Calculated properties

Calculations on the gas-phase silylation V(N(CH3)2)4 + SiH4 → V(N(CH3)2)3(SiH3) + HN(CH3)2 with ωB97X-D3(BJ) yield an activation entropy at 298 K and 1 bar (from separated reactants, doublet path) of -114.4 J/(mol K) and a zero-point contribution to the activation enthalpy (from separated reactants, doublet path) of -0.8 kJ/mol.
Calculations on Au on Ga's site in GaAl7N8 (Cm) (an ordered alloy) with DD-RSH-CAM (remark: a charge may not be stable; a further charge may be stable) yield a highest stable charge of 4 e.
Calculations on an N atom (bonded to 6 Ti at 2.06 to 2.16 Å; 3.0 Å from the defect's centre; 1.1 Å into the electrode from the electrode's outer plane that the polarization points towards) at Cl on O's site (1.5 Å into the orthorhombic Hf0.5Zr0.5O2 from the electrode's outer plane that the polarization points towards) in a stack of orthorhombic Hf0.5Zr0.5O2 between TiN(111) electrodes with 5.6 more O per nm² with LAK ΔSCF on r²SCAN geometries (remark: atoms' shifts narrowly missed their lab check; one small model of the interface; the oxide has a head-to-head domain wall) yield a core-level N 1s binding energy (from the Fermi level, calibrated to one measured line) of 397.48 eV and a core-level N 1s binding-energy shift (relative to the mean line inside the electrode without the defect) of 0.59 eV.
Calculations on atomic oxygen adsorbed on the (111) surface of cobalt (Fm3̄m, no. 225) (vicinal (332) face without reconstruction, 11.3 Å terraces separated by close-packed B ledges (triangular microfacets), one O per 7.3 Å of ledge, occupying an hcp hollow at the centre of the terrace and bonding to 3 terrace Co) with r²SCAN+rVV10 on rescaled PBEsol geometries yield a magnetic moment of O of 0.2 μB.
Calculations on rhombohedral InGaZnO₄ (R3m) with V substituting for 11.1% of the Ga (1.4×10²¹ dopants per cm³) (crystal with separate Ga and Zn layers, neutral dopants in a periodic supercell, undoped r2SCAN lattice parameters, Cs site symmetry, without SOC) with TASK on r²SCAN geometries (remark: not checked against measurements; another form is close in energy, and other methods may prefer it) yield a computed mean energy of the majority-spin V d level in the gap (above the valence band edge) of 2.15 eV, a computed bottom of the majority-spin V d level in the gap (above the valence band edge) of 2.13 eV, a computed top of the majority-spin V d level in the gap (above the valence band edge) of 2.16 eV, a filling of the majority-spin V d level in the gap of 100 % and a share on V of the majority-spin V d level in the gap of 83 %.
Calculations on the reaction N(CH3)2* → CH3NCH2* + H* on Al/Ru-terminated RuAl(110) with RPBE//rev-vdW-DF2 (remark: not checked against measurements) yield a reaction energy (each species adsorbed separately) of -0.59 eV.
Calculations on an O atom (in CHO2; bonded to C, and to In of the surface; accepting an H bond from O; one of 2 alike) of reacted HCOOH (split into CHO2 (on In) and H (on O)) on hydroxylated bixbyite In₂O₃(111) surface with 3.4 bridging OH groups per nm² (adsorption density 0.56 nm⁻²) with HSE06 ΔSCF on r²SCAN+rVV10 geometries (remark: not checked against measurements; other products may be lower) yield a core-level O 1s binding-energy shift (relative to O bonded to C in gaseous HCOOH) of -2.36 eV.
Calculations on a Si atom (in ClH2Si; bonded to 2 H and Cl, and to O of the surface) of reacted SiH2Cl2 (split into ClH2Si (on Cu and O) and Cl (on Cu)) on bare Cu2O(111) (coverage 0.81 per nm²) with r²SCAN ΔSCF on r²SCAN+rVV10 geometries (remark: its lab check passed, but had no case like this; another termination may be more stable; the surface is metastable, as it has a lower form; includes a rearrangement of the slab; other products may be lower; less sure, as electrons probably drifted into a level that the hole pulls down) yield a core-level Si 2p3/2 binding energy (from the vacuum level of the adsorbate-free surface, calibrated to one measured line) of 107.38 eV.
With RPBE//r²SCAN+rVV10, we obtain for the reaction O-H* + O-Ta(NtBu)(NEt2)2* → (O)2Ta(NtBu)(NEt2)* + HNEt2 (later ligand exchange; following O-H* + Ta(NtBu)(NEt2)3 → O-Ta(NtBu)(NEt2)2* + HNEt2; the grafted Ta is bonded to one O and two OH of the surface) on hydroxylated α-Al2O3(0001), with 15.3 bridging OH per nm² (1.37 nm² cell) (remark: not checked against measurements) a reaction energy (to the separated products) of 0.07 eV, a reaction energy (to the separated products, at the best site found) of -1.22 eV, a reaction energy (to the adsorbed products, before desorption) of 0.04 eV and a desorption energy of the gaseous product of 0.03 eV.
With r²SCAN with semicore states, we obtain for an O atom (bonded to 2 Ga and 1 Zn at 1.80 to 2.15 Å) in amorphous Ga-Zn mixed oxide with a molar Ga-to-Zn ratio of 5:1 (pristine, quenched model 7) (remark: such values missed their lab check; a learned potential made the glass) a quadrupole coupling C_Q of ¹⁷O of -4.80 MHz.
With r²SCAN+rVV10, we obtain for Be-doped rock-salt MgO (6 Be replacing Mg in 16 formula units) (most stable configuration found, fully relaxed, P1 symmetry, pseudocubic a ≤ b ≤ c) (remark: this method missed its lab check; the rock-salt cell is probably only metastable; the rock-salt cell is far from its ideal form) a soft-mode frequency along a of 618 cm-1, a soft-mode frequency along c of 118 cm-1, a soft-mode share of the ionic permittivity along a of 0.06 and a soft-mode share of the ionic permittivity along c of 0.60.
Calculations on the reaction Hf(NH3)Br4* → Hf(NH2)Br4* + H* on Hf/N-terminated HfN(100) with rev-vdW-DF2 (remark: this method puts whole depositions too far uphill) yield a reaction energy (each species adsorbed separately) of -0.48 eV.
With HSE06, we obtain for V_O–F_O in A-lanthanum(III) oxide (charge -3, spin 1, on the O site with 6 La at a mean 2.73 Å and the O site with 4 La at a mean 2.39 Å, about C1 symmetry, nucleus: La with 6 O at 2.41 to 3.16 Å, 3.75 Å from the atom with the most spin) (remark: hardly checked against measurements for such a metal; the ground state is unsure; the orbital term is left out, and may be large; the isotropic part lacks core polarization) an isotropic ¹³⁹La hyperfine coupling a of 43.0 MHz and an axial ¹³⁹La hyperfine coupling b (A∥ = a + 2b) of 5.59 MHz.
With r2SCAN, we obtain for O-deficient site (V_O) with added F close to the a-HfO₂/a-SiO₂ interface (0.3 angstroms inside the HfO₂ (amorphous) from interface 1) (remark: one site in one model; a lower structure may be missing; not checked against measurements) a binding energy (positive if bound) relative to interstitial F 4.8 Å into the amorphous SiO2 (Fermi level at the VBM of amorphous HfO2) of 3.54 eV.
With r²SCAN+rVV10, we obtain for the reaction O-H* + SiI4 → O-SiI3* + HI (first ligand exchange) on amorphous SiO2 with 4.1 OH per nm² (1.45 nm² cell) (remark: one patch of a glass that a learned potential made) a highest occupied level of the slab (after the step, with any gaseous product gone, relative to vacuum) of -6.91 eV, a lowest unoccupied level of the slab (after the step, with any gaseous product gone, relative to vacuum) of -2.85 eV and a change in the cell's outward dipole (after the step, with any gaseous product gone, from the surface before the step) of -0.03 e Å.
With LDA on r²SCAN+rVV10 geometries, we obtain for a free-standing (001) film of 6 cation layers cut from polar orthorhombic (Pca21) Hf0.5Zr0.5O2 (polar axis c, Hf and Zr in alternate planes, 1×2 cell, with 2 × (OH⁻ added on the positive face and H⁺ added on the negative face), doped with 1 Zn for Hf and 1 O vacancy per 53 Å² cell, dopants in the outermost cation layer at the polarization's negative face) (remark: not checked against measurements; includes a lasting rearrangement of the host; sensitive to the arrangement of H) a change on doping in the vacuum-level step (polarization's positive face minus polarization's negative face) of -0.87 eV.
Calculations on (0001) cleavage with Cd replacing Ru atoms at the fracture plane in ruthenium metal (P6₃/mmc, no. 194) (Γ_Cd = 3.95 nm⁻² (1 per 4 primitive 2D cells), cell charge q = 0, cleaved between atomic planes spaced by 2.13 Å) with r2SCAN (remark: r2SCAN probably overstates the clean faces' magnetism) yield a traction (at a rigid opening of 2.2 Å) of 6.20 GPa.
Calculations on Li_Al–Ge_Al in wurtzite aluminum nitride (P6₃mc, no. 186) (charge +1, spin 1, about C1 symmetry, nucleus: Ge with 4 N at 1.82 to 1.89 Å, part of the defect, 5.01 Å from the atom with the most spin) with HSE06 (remark: the ground state is unsure; the isotropic part lacks core polarization) yield an isotropic ⁷³Ge hyperfine coupling a of 0.35 MHz and an axial ⁷³Ge hyperfine coupling b (A∥ = a + 2b) of -0.04 MHz.
With rev-vdW-DF2, we obtain for CH₃CH₂CH* → CH₃CH₂C* + H* on Al/Cu-terminated θ-CuAl₂(101) a C-H distance in the transition state (breaking bond) of 1.73 Å, a magnitude of the transition state's imaginary frequency (rigid slab) of 972 cm-1, a net Bader charge on the adsorbate in the transition state of -1.52 e and a zero-point correction to the forward barrier of -0.13 eV.
With r2SCAN, we obtain for a Ga atom (bonded to 5 O; 3.61 Å from the defect) at an O vacancy (charge 0; the missing O was bonded to 3 Ga; nearest metals Ga at 1.4 Å, Ga at 1.5 Å, Ga at 2.8 Å, Ga at 3.4 Å and Ga at 3.6 Å) in amorphous Ga-Zn mixed oxide with a molar Ga-to-Zn ratio of 2:1 (remark: such values missed their lab check; a learned potential made the glass; includes a lasting rearrangement of the glass) a quadrupole coupling C_Q of ⁷¹Ga of -15.3 MHz and a field-gradient asymmetry η of 0.73.
Calculations on an O atom (of a hydroxyl; neighbours Ga at 1.98 Å (which has 4 O), Zn at 2.05 Å (4 O), In at 2.23 Å (6 O); H at 1.023 Å; 1.02 Å from the defect) at interstitial H (charge +1; as a hydroxyl; nearest metals Zn at 2.4 Å, Ga at 2.5 Å, In at 2.6 Å, In at 2.8 Å and In at 2.9 Å) in amorphous In-Ga-Zn oxide (In:Ga:Zn = 4:1:1) with r2SCAN (remark: not checked against measurements; a learned potential made the glass; without the cell's charged background, about 0.2 eV higher per unit of positive charge; with the core hole its sign may differ) yield an initial-state O 1s binding-energy shift (relative to its element's mean in the defect-free film) of 1.55 eV and an initial-state O 1s binding-energy shift (relative to the same atom without the defect) of 1.21 eV.
With r²SCAN+rVV10//rev-vdW-DF2, we obtain for (CH₃)₃CNH₂* → CH₃C(CH₂)(CH₃)NH₂* + H* on Ir(111) precovered with 1.9 hfac nm⁻² (1.61 nm² cell, hfac: hexafluoroacetylacetonate) (remark: the same calculation in rev-vdW-DF2 missed its lab check on clean surfaces' barriers; any barrier to entering the layer is left out) an energy of the transition state relative to the gas-phase reactant of -1.84 eV.
With LAK on r²SCAN geometries, we obtain for an In atom (bonded to 6 O; 3.50 Å from the defect) at interstitial H (charge +1; as a hydroxyl; nearest metals In at 2.5 Å, Ga at 2.6 Å, Zn at 2.6 Å, In at 2.6 Å and In at 2.7 Å) in amorphous In-Ga-Zn-O (In:Ga:Zn = 3:1:1) (remark: such values missed their lab check, which had only other elements; a learned potential made the glass) a quadrupole coupling C_Q of ¹¹⁵In of 273 MHz.
Calculations on the C(CH₃)(SiI₃)CHCHCHCH ring adsorbed on the silicon-terminated (210) face of HfSi (axes ordered b < c < a) with rev-vdW-DF2 (remark: an adsorbate has partly split; some starts fell apart, so it may be short-lived) yield a shortest bond from adsorbate Si to surface Hf of 2.75 Å, a shortest bond from adsorbate Si to surface Si of 2.79 Å, a shortest bond from adsorbate I to surface Hf of 2.94 Å, a shortest bond from adsorbate C to surface Hf of 2.62 Å, a longest C-C bond length within the adsorbate of 1.56 Å and a C-Si bond length within the adsorbate of 2.01 Å.
Calculations on the reaction Rh(acac)(cod)* → Rh(cod)* + acac* on Rh(111) precovered with 4.5 C2H5 per nm² (1.57 nm² cell, acac: acetylacetonate, cod: 1,5-cyclooctadiene) with harmonic transition-state theory on RPBE//rev-vdW-DF2 (remark: the barrier may be too high, as the path starts above the reactants' lowest state; may be too fast, as any rise to the separated fragments isn't counted; the reactant is unbound in this method, so this means little) yield a log10 of the forward rate constant in s⁻¹ (200 °C) of -33.0, a log10 of the forward rate constant in s⁻¹ (300 °C) of -25.5 and a log10 of the forward rate constant in s⁻¹ (400 °C) of -20.1.
With ωB97X-D3(BJ), we obtain for gaseous LaCp2Br (name: bromobis(cyclopentadienyl)lanthanum) a Hirshfeld charge on the La atom of 0.67 e, a Hirshfeld charge on each cyclopentadienyl ligand of -0.15 e and a Hirshfeld charge on the Br atom of -0.37 e.
With ωB97M-V//r²SCAN+rVV10, we obtain for iPrOH adsorbed on bare Si0.5Ge0.5(100), with buckled dimers (p(2×2)) (0.82 intact molecules per nm²) (remark: the same calculation in r2SCAN+rVV10 missed its lab check; one random arrangement of the alloy) an adsorption energy (negative if bound) of -1.53 eV.
Calculations on interstitial Fe inside the layer in free-standing monolayer 1T-PtSe2 with HSE06 (remark: such sites, shapes and spins missed their lab check) yield a distance from the Fe atom to its nearest neighbour, Se (charge -1) of 2.46 Å and a Bader charge of the Fe atom (charge -1) of 1.01 e.
Calculations on tetragonal (P42/nmc) Hf0.5Zr0.5O2 with Li on 6.25% of the cation sites and compensating vacancies on 4.69% of the O sites (stress-free, one quasi-random Hf15Zr15Li2O61 cell) with PBEsol (remark: not checked against measurements; the tetragonal cell is distorted, and is tetragonal only on average; the cell is held, and may deform if free; nearer to cubic than to tetragonal) yield a mean optical permittivity of 5.13.
Calculations on the gas-phase dissociative electron attachment e⁻ + Ti(CH2Ph)Cl3 → Ti(CH2Ph)Cl2⁻ + Cl with B2GP-PLYP-D3(BJ)//ωB97X-D3(BJ) (remark: not checked against measurements) yield a thermochemical threshold energy at 0 K of 2.73 eV.
Calculations on the reaction Ni(Cp)* → Ni* + (Cp)* on Al-terminated Ni2Al3(10-11) with rev-vdW-DF2 (remark: this method missed its lab check; a much lower path may exist) yield an activation barrier from the adsorbed reactant of 1.43 eV.
With RPBE, we obtain for Zn_4 on Mo(110)-(2×1)-O (0.5 ML, threefold hollow sites) (lowest-lying isomer found, unreacted with the support) (remark: the same calculation in r2SCAN+rVV10 missed its lab check; a larger cell may hold a lower, longer shape; rests on an intact structure that is metastable against reacting with the surface; the flat form isn't level) a binding energy per atom against isolated adatoms (positive if bound) of 0.11 eV, an energy to detach one atom as an isolated adatom of -0.06 eV, an energy per atom relative to the bulk metal of 0.28 eV, a binding energy per atom against free atoms (positive if bound) of 0.46 eV and an energy to split into adsorbed clusters of 2 and 2 atoms of 0.00 eV.